First-principles data

crystal & symmetry & case & method & remark & result & observed \\
\hline
YbFe₄Ge₂ & P4₂/mnm, No. 136 & (100) surface plane, 3.5 Å film & HSE03 & doubtful: it includes the strain energy of another functional's geometry & specific surface energy 1.37 J/m² & - \\
YbAg2Si2 & I4/mmm & (100) surface, 8.3 Å film & HSE & doubtful & work function Φ 4.00 eV & - \\
MnRuCoGa & F4̄3m, No. 216 & (110) surface plane, 4.1 Å film & HISS & - & total magnetic moment per atom 1.90 μB/atom & - \\
ordered Sc₀.₆₂₅Al₀.₃₇₅N & P4mm, No. 99 & neutral Sc vacancy (site 3 of 4), 32-atom cell & RS-DDH & doubtful & net spin magnetisation per cell 0.250 Bohr magnetons; largest local magnetic moment (spin contribution) 0.120 Bohr magnetons & - \\
Zr₃In₂Al & P4/mmm, No. 123 & (110) surface plane, 4.4 Å film & HSE & - & theoretical band gap E_g 0.00 eV & - \\
Sc₉HfAl₂ & P4/mmm, No. 123 & neutral Al vacancy, 24-atom cell, from the pure elements & r²SCAN & - & formation energy E_f 3.54 eV & - \\
W₃Te₄ & R3̄, No. 148 & - & GGA-PBEsol & without LO-TO splitting & highest Γ-point phonon frequency 220 cm^-1 & - \\
HfPtSe2Te2 & Cm & - & r2SCAN+D3(BJ)-ATM & - & ΔH_f -0.81 eV per atom & - \\
InSbS & C2/m, No. 12 & two-dimensional crystal, 2 layers & LDA & - & ionization energy 5.39 eV & - \\
NbMn₄In & F4̄3m, No. 216 & Ge at the In position, 1 in 4 & PET-OMat-S (machine-learned potential) & - & ΔE_sub -0.16 eV & - \\
FrLiPo & P4/nmm, No. 129 & - & r2SCAN+rVV10 & - & theoretical largest energy gap near the Fermi level 1.690 eV; theoretical gap between the highest occupied and lowest unoccupied levels 1.690 eV & - \\
ZnPb₂SnSe₂S₂ & P2₁/m, No. 11 & - & GGA-PBEsol & - & volume per atom 25.7 A^3/atom & - \\
LiO₂ & Pbca, No. 61 & (100) surface plane, 7.7 Å film & GGA-PBEsol & - & specific surface energy 0.49 J/m² & - \\
CaIr₂GaSi & P4/nmm, No. 129 & (100) surface plane, 4.1 Å film & HSE & doubtful & density of states N(E) averaged over approximately E_F ± 0.2 eV 0.419 states/eV per atom & - \\
La₄ZrTi₃Si₄ & I4̄2m, No. 121 & - & PET-OMAD-S (machine-learned potential) & - & frequency of the highest optical mode at Γ in the computed cell 297.9 cm^-1; mixing energy relative to LaZrSi and LaTiSi in the P4/nmm structure 6.098 meV per atom & - \\
YInSe3 & R-3 & - & r²SCAN & - & lattice parameter along the a axis 7.060 Å; lattice parameter c 18.96 Å & - \\
Ba₂Sr₂Ge₂AsSe₇ & P1, No. 1 & far pair & r²SCAN & doubtful: the reference from which the result counts may be unsound & pair binding energy (negative = bound) -0.293 eV & - \\
L12 VCo₃ & - & Pb at the Co position, 1 in 24 & rev-vdW-DF2 & - & density of states N(E) averaged over approximately E_F ± 0.4 eV 0.990 states/eV per atom & - \\
Sr₂RhZn & R3m, No. 160 & - & MS-B86bl & - & density of states N(E) averaged over approximately E_F ± 0.4 eV 0.597 states/eV per atom & - \\
Y₂Hf₂N₃ & C2/m, No. 12 & (001) surface plane, 16.4 Å film & GGA-PBEsol & - & specific surface energy 1.88 J/m² & - \\
MgCd₂Zn₂S₅ & Cm, No. 8 & - & HISS+SOC & - & electron effective mass 0.22 m_0 & - \\
Ca₂GeO₄ & Fddd, No. 70 & - & BEEF-vdW & - & electron effective mass 0.43 m_0 & - \\
TiVRu4Ni2 & Cmmm & - & vdW-DF2 & - & density of states N(E) averaged over approximately E_F ± 0.4 eV 0.908 states/eV per atom & - \\
Mg₂AsPO₇ & Cm, No. 8 & neutral O vacancy (site 2 of 5), 55-atom cell, from the pure elements & r²SCAN & - & formation energy E_f 2.79 eV & - \\
MgZn2HgSTe3 & Amm2 & - & HSE & - & electron effective mass 0.11 m_0 & - \\
YAuIn & P31m, No. 157 & neutral antisite Y on the In sublattice, 27-atom cell, from the pure elements & r2SCAN+SOC & doubtful: it includes the strain energy of another functional's geometry & formation energy E_f 0.51 eV & - \\
YWN3 & C2/m & (010) surface, 5.3 Å film & HSE12s & - & theoretical band gap E_g 1.43 eV & - \\
Zr₃Ir₂PdAl₃ & P6̄2m, No. 189 & (101̄0) surface plane, 18.5 Å film & HISS & - & work function Φ 3.96 eV & - \\
Fr₂AlSb₂ & C2/c, No. 15 & Pb at the Al position, 1 in 6 & r2SCAN+rVV10+SOC & doubtful: the average over energy may be far from the value at the Fermi level itself, and can even change the other way & density of states N(E) averaged over approximately E_F ± 0.4 eV 0.668 states/eV per atom & - \\
La₂IrPt₃Ga₄ & C222, No. 21 & Zn at the Ga position (site 2 of 3), 1 in 12 & rev-vdW-DF2 & - & density of states N(E) averaged over approximately E_F ± 0.4 eV 0.566 states/eV per atom & - \\
MgAuIn & F4̄3m, No. 216 & (110) surface plane, 4.5 Å film & r2SCAN+SOC & - & specific surface energy 0.87 J/m² & - \\
HfO₂ & C2/m, No. 12 & (110) surface plane, 8.9 Å film & HSE & - & theoretical band gap E_g 6.20 eV & bulk HfO2 (phase not stated): band gap 5.9 eV \\